Calculated properties

crystal  case  functional  remark  result
hydroxylated monoclinic HfO2(-111) surface (2.3 terminal OH/nm², 2.3 bridging OH/nm²)  Br atom (bonded to Hf) of intact adsorbed HfBr4, adsorbed at a surface density of 0.76 × 10¹⁴ per cm²  r2SCAN ΔSCF on r2SCAN+rVV10 geometries  not checked against measurements; at best metastable, as a reacted form is lower; a bond of the surface opens  Br 3d5/2 binding energy minus that of Br bonded to Hf in gaseous HfBr4 -2.64 eV; initial-state contribution to the Br 3d5/2 core-level shift relative to Br bonded to Hf in gas-phase HfBr4 -1.54 eV; screening contribution to the Br 3d5/2 binding energy shift with respect to Br bound to Hf in gaseous HfBr4 -1.10 eV
pristine (111) facet of Au  ordered monolayer of the phosphonic acid C18H39O3P (R-PO(OH)2 → RPO3H* + ½ H2, R = octadecyl), 3.43 molecules per square nanometre, with 1 in the computational cell  optB88-vdW on rev-vdW-DF2 geometries  not checked against measurements; noisy by about 0.05 eV; without the herringbone reconstruction  work function Φ of the uncoated substrate 5.46 eV